Computed values

Q: What does r2SCAN give for v_Si^{0} (site 2 of 4) in LaTi3Si4 (Pm) (32-atom cell, from the pure elements) (remark: doubtful: it includes the strain energy of another functional's geometry)?
A: The energy of formation is 0.5 eV.

Q: What does PET-OMat-S (machine-learned potential) give for Sc_Al^{0} (site 1 of 2) in Sc5Al3N8 (Cmm2) (32-atom cell, from the pure elements)?
A: The energy of formation is -1.5 eV.

Q: What does PBE give for Ga_In^{0} in In3AlGa2N6 (P31m) (36-atom cell, from the pure elements) (remark: doubtful: it includes the strain energy of another functional's geometry)?
A: The energy of formation is -2.0 eV.

Task: estimate the vdW-DF2 result for a neutral Ni vacancy in TiNiGe (Pnma) (24-atom cell, from the pure elements) (remark: doubtful: it includes the strain energy of another functional's geometry).
Answer: energy of formation 0.5 eV

Task: estimate the PBE result for a neutral B vacancy (site 2 of 2) in FeCoB2 (Pmn21) (32-atom cell, from the pure elements).
Answer: energy of formation 1.4 eV

Task: estimate the PBE result for v_S^{0} in spinel CdCr2S4 (Fd-3m) (28-atom cell, from the pure elements).
Answer: energy of formation 2.7 eV

Task: estimate the LDA result for Pt_Bi^{0} in half-Heusler YPtBi (24-atom cell, from the pure elements).
Answer: energy of formation 2.0 eV

Q: What does LDA give for a neutral Ga vacancy in D019 Ti3Ga (P63/mmc) (24-atom cell, Ti-rich) (remark: doubtful: it includes the strain energy of another functional's geometry)?
A: The energy of formation is 3.1 eV.

Task: estimate the PBEsol result for v_N^{0} (site 4 of 4) in In3AlN4 (P3m1) (32-atom cell, from the pure elements).
Answer: energy of formation 1.5 eV

Q: What does PET-OMat-S (machine-learned potential) give for v_Ta^{0} in half-Heusler TaCoSb (24-atom cell, from the pure elements)?
A: The energy of formation is -3.4 eV.

Q: What does LDA give for Hf_i^{0} in MgHfTa2O8 (C2) (24-atom cell, from the pure elements) (remark: doubtful: it includes the strain energy of another functional's geometry)?
A: The energy of formation is 1.1 eV.

Task: estimate the PBE+D3 result for a neutral S vacancy (site 1 of 5) in Sn3S5Se (P3m1) (36-atom cell, from the pure elements) (remark: doubtful: it includes the strain energy of another functional's geometry).
Answer: energy of formation 1.6 eV